DFT results

Formula	Symmetry	experiment	Functional	Remark	ΔH$_{f}$ [eV per atom]
CaHfGa	P4/nmm	-	WC	-	-0.25
monoclinic NiCoMg$_{4}$O$_{6}$	C2/m, monoclinic	-	PBEsol	-	-2.02
rhombohedral NbScC$_{2}$	R$\bar{3}$m, rhombohedral	-	AM05	-	-0.67
tetragonal Mg$_{2}$SiGeP$_{4}$	I$\bar{4}$, tetragonal	-	PET-OMat-S (machine-learned potential)	-	-0.38
trigonal Bi$_{2}$Se$_{3}$	P$\bar{3}$m1, trigonal	Bi2Se3 (R-3m): formation enthalpy -145.5 kJ/mol (298.15 K, selected average of experimental determinations)	rev-vdW-DF2	-	-0.38
tetragonal MoYGe	P4/nmm, tetragonal	-	r2SCAN+rVV10	-	-0.58
Ag2B	P-3m1	-	PBEsol	-	0.26
NaGaIn2F6	R-3m	-	PET-MAD-S 1.6 (machine-learned potential)	-	-2.52
tetragonal SnMoY	P4/nmm, tetragonal	-	SevenNet-l3i5 (machine-learned potential)	doubtful: it relaxed to a cell whose proportions differ from the given one's by over 8%	-0.22
orthorhombic Pt$_{2}$LuLa	Amm2, orthorhombic	-	optB86b-vdW	doubtful: it includes the strain energy of another functional's geometry	-1.20
Ba10LaMg	I4/mmm	-	HSE06	doubtful: it relaxed to a cell whose proportions differ from the given one's by over 8%	0.07
NbCo2Cu	P4/mmm	-	r2SCAN	-	0.04
tetragonal PtTa$_{4}$	I4/m, tetragonal	-	r2SCAN+SOC	-	-0.31
orthorhombic Rh$_{2}$Re	Immm, orthorhombic	-	rev-vdW-DF2	-	-0.13
monoclinic SnPb$_{2}$MgSe$_{4}$	P2/m, monoclinic	-	MACE-MPA-0 (machine-learned potential)	-	-0.67
trigonal SnGeSi$_{4}$	P3m1, trigonal	-	rMS-RPBEl	-	0.12
monoclinic Pt$_{2}$Sn$_{2}$S$_{4}$Te$_{3}$Se	Cm, monoclinic	-	r2SCAN+D3(BJ)	-	-0.45
BaCaC4N4S4	C2	-	vdW-DF-cx	doubtful: it includes the strain energy of another functional's geometry	-0.52
monoclinic ordered Si$_{2.5}$Ge$_{1.5}$C	Cm, monoclinic	-	r2SCAN+rVV10	-	0.15
fluorite-type SrCl$_{2}$	Fm$\bar{3}$m, cubic	formation enthalpy -828.9 kJ/mol (cubic, 298 K)	RPA@r2SCAN	doubtful: it includes the strain energy of another functional's geometry	-2.86
TiRhAl6	P4/mmm	-	rMS-RPBEl	-	-0.44
trigonal Al$_{4}$InBP$_{6}$	P3m1, trigonal	-	LDA+SOC	doubtful: it includes the strain energy of another functional's geometry	-0.33
trigonal WSrF$_{6}$	P312, trigonal	-	PET-MAD-S 1.6 (machine-learned potential)	-	-3.11
orthorhombic MoTiGe	Pmm2, orthorhombic	-	rSCAN	doubtful: it includes the strain energy of another functional's geometry	-0.45